First-principles data

- monoclinic CdMg4Se3Te2 (Cm, no. 8): BEEF-vdW calculated band gap 1.53 eV
- rhombohedral CaSnC2O6 (R-3, no. 148), +3% biaxial strain parallel to (0001), zero out-of-plane strain: DFT-PBEsol (remark: doubtful) hole effective mass (harmonic mean over directions) 2.555 m0
- orthorhombic In2Ga2AlSb5 (C222, no. 21): PET-OMat-S+D3(BJ) (machine-learned potential) volume per atom 31.2 Å^3/atom
- Si5H10N2Te2 (C2/c), at 6 GPa: TPSSh calculated band gap 2.58 eV
- rhombohedral InSc4N5 (R-3m, no. 166): DFT-PBEsol hole effective mass (harmonic mean over directions) 0.382 m0
- tetragonal In2BiSb (P-4m2, no. 115): rSCAN (remark: doubtful: it includes the strain energy of another functional's geometry) enthalpy of formation -0.16 eV atom⁻¹
- orthorhombic Al4Se4TeS (Pmm2, no. 25): DFT-PBEsol conduction-band effective mass 0.31 m0
- triclinic ZnGa2SeTe3 (P1, no. 1), ordered P1 structure with 42% unlike-atom pairs: M08-HX calculated band gap 4.16 eV
- orthorhombic Fe2AlB2 (Cmmm, no. 65), (001)-plane biaxial strain: +1.6%: DFT-PBEsol longest Al–X distance (X = first-shell neighbor) 2.307 angstrom, relative change in the (001) interplanar spacing -1.344 %
- tetragonal NdRu2AsP (I4mm, no. 107): DFT-PBEsol (remark: doubtful: the cell isn't fully relaxed; without LO-TO splitting) maximum zone-center phonon frequency (no LO-TO splitting) 361 cm^-1
- Mo4ReS9Te (Cm), -0.8% biaxial strain in the (001) plane: rVV10 density of electronic states g(E) within roughly 0.4 eV on either side of the Fermi level 0.478 states/eV per atom, spin polarisation near the Fermi level 6.65 %, largest on-site spin moment 0.288 μB, strain energy Es 0.845 meV per atom, ⟨σ∥⟩ (tension positive) -0.839 GPa
- orthorhombic CsScFe2F10 (Pmma, no. 51): DFT-r2SCAN net magnetization 0.00 μB/atom
- orthorhombic MgHF (Pmn2_1, no. 31): DFT-HSE06 calculated band gap 6.04 eV
- rhombohedral CdPbSSe (R3m, no. 160): DFT-HSE06 calculated band gap 1.19 eV
- monoclinic C12H9NOS2 (P2_1/c, no. 14), under 2 GPa pressure: DD-r²SCANH calculated band gap 4.12 eV
- tetragonal Y2VAsO8 (I-4, no. 82): DFT-r2SCAN strong-absorption edge at α = 10 × 10⁴ cm⁻¹ 3.591 eV, reflectance R at λ = 589 nm 14.16 %, refractive index at 589 nm 2.207, optical extinction coefficient at a wavelength of 589 nm 0.000, refractive index at 193 nm 2.271, optical extinction coefficient at a wavelength of 193 nm 0.700